Simulation summary

Task: estimate the r²SCAN+rVV10 result for a free-standing (111) slab of monoclinic (P21/c) HfO2 with 8 cation layers (in-plane lattice constants optimized, areas taken before relaxation, unpassivated) (remark: not checked against measurements).
Answer: mean metal–ligand bond distance ⟨d⟩ in metal layer 1 numbered from the surface and averaged over the two faces 2.096 angstrom, mean metal–ligand bond distance ⟨d⟩ in metal layer 2 numbered from the surface and averaged over the two faces 2.116 angstrom, mean metal–ligand bond distance ⟨d⟩ in metal layer 3 numbered from the surface and averaged over the two faces 2.118 angstrom and mean metal–ligand bond distance ⟨d⟩ in metal layer 4 numbered from the surface and averaged over the two faces 2.119 angstrom

Task: estimate the r²SCAN+rVV10 result for a free-standing (010) film of 8 cation layers cut from polar orthorhombic (Pca21) Hf0.5Zr0.5O2 (polar axis c, Hf and Zr in alternate planes, bare) (remark: not checked against measurements).
Answer: mean metal–ligand bond distance ⟨d⟩ in metal layer 1 numbered from the surface and averaged over the two faces 2.080 angstrom, mean metal–ligand bond distance ⟨d⟩ in metal layer 2 numbered from the surface and averaged over the two faces 2.136 angstrom, mean metal–ligand bond distance ⟨d⟩ in metal layer 3 numbered from the surface and averaged over the two faces 2.144 angstrom and mean metal–ligand bond distance ⟨d⟩ in metal layer 4 numbered from the surface and averaged over the two faces 2.140 angstrom

Q: What does r²SCAN+rVV10 give for a free-standing (001) film of 12 cation layers cut from polar orthorhombic (Pca21) ZrO2 (polar axis c, with 1 × (OH⁻ added on the positive face and H⁺ added on the negative face) per 27 Å² cell) (remark: not checked against measurements)?
A: The ⟨d_bond⟩ in cation layer 1 from the P+ face is 2.094 angstrom, the ⟨d_bond⟩ in cation layer 2 from the P+ face is 2.152 angstrom, the ⟨d_bond⟩ in cation layer 3 from the P+ face is 2.149 angstrom, the ⟨d_bond⟩ in cation layer 4 from the P+ face is 2.149 angstrom, the ⟨d_bond⟩ in cation layer 5 from the P+ face is 2.149 angstrom and the ⟨d_bond⟩ in cation layer 6 from the P+ face is 2.149 angstrom.